Computed values

HSE06 hybrid DFT predicts that O interstitial near the m-HfO2(001)/a-SiO2 interface (0.3 Å into the monoclinic HfO2 from interface 2, bonded to 2 O at charge +2, bonded to 2 Hf + 1 Si at charge -2) (remark: one site in one model; the defect moves or rebonds away from this site; its depth differs with its charge; this method missed its lab check; includes rebonding) has a vertical +1→0 transition level above the VBM of monoclinic HfO2 of 4.03 eV, a structural relaxation energy after vertical charging, q = +1 to q = 0 of 2.11 eV and a mass-weighted displacement ΔQ between charge states +1 and 0 of 16.4 amu^½ Å.